Computed values

Crystal & Symmetry & Case & Method & Remark & Result \\
\hline
Al$_{4}$As$_{2}$PSb & I$\bar{4}$, no. 82 & +2.4% biaxial strain in the (110) plane & HSE06 hybrid DFT & - & calculated bandgap 1.57 eV \\
HgMgS$_{2}$ & R3m, no. 160 & - & DFT-LDA & - & volume 23.3 A^3/atom \\
In$_{4}$Pt & Im$\bar{3}$m, no. 229 & - & SevenNet-0 (machine-learned potential) & - & polycrystalline P-wave velocity 3.065 km/s; polycrystalline transverse sound velocity 0.984 km/s; θ$_{D}$^el 113.0 K \\
HgPbO3 & R32 & on the lattice of HgGeO3 & r2SCAN meta-GGA & doubtful & density of electronic states g(E) within roughly 0.2 eV on either side of the Fermi level 0.066 states/eV per atom \\